* Ru at the Ir(111)‖3C-SiC(111) coincidence interface, SiC being Si-terminated, solute coverage 1 atom per 0.77 nm², 4:3 coincidence cell, 30° rotation, SiC strained 1.9% and 1.9%: r2SCAN (remark: not checked against measurements; an idealized interface, with no sites tried inside the SiC; the conductor would break within itself first; includes a transfer of charge that parted faces wouldn't have) E_seg,FS (solute, bulk Ir substitutional site to SiC fracture surface, negative if bound) 0.39 eV
* Mo at the coincidence interface of Ir(111) with Ta-terminated WC-type TaN(0001), one solute atom per 1.02 nm², matched at 16:13 surface cells, rotated by 13.9°, TaN strained by 2.7% and 2.7%: r2SCAN (remark: not checked against measurements; an idealized interface, with no sites tried inside the TaN; the host has moments that may be an artifact; the conductor would break within itself first) ΔE_seg^s, bulk Ir substitutional site → Ir fracture surface (negative if segregation is favored) -0.24 eV
* Ti segregated to the Ir(111)/Ru(0001) coherent interface, interfacial solute density of one atom per 0.77 nm², 1:1 surface cells in coincidence at 0°, ruthenium layer strained by 0.5% and 0.5%: r2SCAN (remark: not checked against measurements; an idealized interface, with no sites tried inside the Ru; the conductor would break within itself first) ΔE_seg^s, bulk Ir substitutional site → Ir fracture surface (negative if segregation is favored) -0.48 eV